Computed values

Crystal	Case	Theory	Remark	Result
α-cristobalite SiO2(101) with 4.9 single silanols per nm²	reaction O-SiCl3* + H2O → O-SiCl2(OH)* + HCl (co-reactant's ligand exchange; following O-H* + SiCl4 → O-SiCl3* + HCl; the grafted Si is bonded to one O of the surface), 1.63 nm² cell	transition-state theory on ωB97M-V//r²SCAN+rVV10 with a CCSD(T) cluster correction	r2SCAN+rVV10 missed its lab check on barriers; a higher saddle may lie on the way	log10[k(300 °C)/s⁻¹], starting from the adsorbed state 3.9; log10[k(400 °C)/s⁻¹], starting from the adsorbed state 4.9
otherwise H-terminated Si(001)-(2×1) with nonrebonded SB steps	reaction Cl* + H* → HCl(g) (recombinative desorption) at two neighbouring atoms of a step's edge (Ge-Cl and Ge-H), slab model with a 4.73 nm² lateral cell	transition-state theory on rev-vdW-DF2//r²SCAN+rVV10	r2SCAN+rVV10 missed its lab check on barriers; a spin crossing wasn't calculated; a state with two lone dangling bonds may have a lower, spin-polarized form; the products lie above the transition state; the saddle may be that of another motion	log10(k/s⁻¹) at 400 °C -0.6; log10(k/s⁻¹) at 600 °C 2.8; log10(k/s⁻¹) at 800 °C 4.9; log10(k/s⁻¹) at 1000 °C 6.4
Si(111) surface with each topmost Si atom bonded to one H atom	etch step (*Si)SiH2F + HF(g) + H2O(g) → *SiH + H2O(g) + SiH2F2(g) (HF breaking the last Si-Si back bond, with H2O as the proton's relay), simulation box with 1.15 nm² in-plane area	transition-state theory on RPBE//r²SCAN+rVV10	r2SCAN+rVV10 missed its lab check on barriers	log base 10 of the per-second reaction rate constant of the adsorbed species at 25 °C -9.7